Q: What does r²SCAN+rVV10 with HSE06 band edges give for the NbSe2/monolayer h-BN contact?
A: The n-type Schottky barrier is 4.577 eV and the p-type Schottky barrier is 1.044 eV.

Q: What does r²SCAN+rVV10 with HSE06 band edges give for a film of CuPd(110) on orthorhombic perovskite-structured SrHfO3(001)?
A: The n-type Schottky barrier is 2.53 eV.

Q: What does r²SCAN+rVV10 with HSE06 band edges give for Pm-3m YPt3(100) on P-42m AgIn5Se8(001) (remark: this method failed a lab check: a barrier's change between two metals on one substrate)?
A: The n-type Schottky barrier is 0.64 eV and the p-type Schottky barrier is 0.55 eV.

Q: What does r²SCAN+rVV10 with HSE06 band edges give for a film of Cr(110) on rhombohedral perovskite-structured LaAlO3(10−14)?
A: The n-type Schottky barrier is 1.05 eV.

Task: estimate the r²SCAN with HSE06 band edges result for GdSi2 on Si(110), with segregated Sn (remark: this method failed its lab check; 4f levels left out).
Answer: n-type Schottky barrier 0.70 eV and p-type Schottky barrier 0.42 eV

Task: estimate the r²SCAN with HSE06 band edges result for the Si(111)/Mo3Ge interface.
Answer: n-type Schottky barrier 0.35 eV and p-type Schottky barrier 0.76 eV

Task: estimate the r²SCAN+rVV10 with HSE06 band edges result for the YP(100)/TiO2(100) (P42/mnm) contact (remark: this method failed a lab check: a barrier's change between two metals on one substrate).
Answer: n-type Schottky barrier 0.47 eV and p-type Schottky barrier 2.91 eV

Q: What does r²SCAN+rVV10 with HSE06 band edges give for the NbS2/monolayer HfSe2 contact (remark: this method failed a lab check: a barrier's change between two contacts, against spectra)?
A: The n-type Schottky barrier is 1.157 eV and the p-type Schottky barrier is -0.021 eV.

Q: What does r²SCAN+rVV10 with HSE06 band edges give for the VS2/monolayer WSSe (S side down) contact (remark: this method failed a lab check: a barrier's change between two contacts, against spectra)?
A: The n-type Schottky barrier is 1.423 eV and the p-type Schottky barrier is 0.507 eV.

Task: estimate the r²SCAN with HSE06 band edges result for the GaN(10-10)/ZrGa2 interface (remark: this method failed its lab check).
Answer: n-type Schottky barrier 0.72 eV and p-type Schottky barrier 2.43 eV

Q: What does r²SCAN with HSE06 band edges give for the c-BN(001)/VN interface (remark: this method failed its lab check)?
A: The n-type Schottky barrier is 3.62 eV and the p-type Schottky barrier is 2.16 eV.

Q: What does r²SCAN+rVV10 with HSE06 band edges give for the AlB2-type YSi2(10-11)/SrTa2O6(100) contact (remark: this method failed a lab check: a barrier's change between two metals on one substrate)?
A: The n-type Schottky barrier is 0.49 eV and the p-type Schottky barrier is 4.31 eV.

Task: estimate the r²SCAN+rVV10 with HSE06 band edges result for a film of Nb(110) on Sr-terminated orthorhombic perovskite-structured SrZrO3(010).
Answer: n-type Schottky barrier 0.92 eV

Task: estimate the r²SCAN+rVV10 with HSE06 band edges result for a film of Cd(0001) on rock salt-structured SrO(001).
Answer: n-type Schottky barrier 2.13 eV

Q: What does r²SCAN with HSE06 band edges give for PtSi on ZnO(000-1) (remark: this method failed its lab check)?
A: The n-type Schottky barrier is 0.25 eV and the p-type Schottky barrier is 2.25 eV.

Task: estimate the r²SCAN with HSE06 band edges result for the InAs(110)/Sc3Si5 interface (remark: this method failed a lab check: a barrier's change between two contacts on one III–V crystal; this method failed a lab check: a barrier's change between two nitrides or other such compounds on Si or Ge).
Answer: n-type Schottky barrier -0.41 eV and p-type Schottky barrier 0.66 eV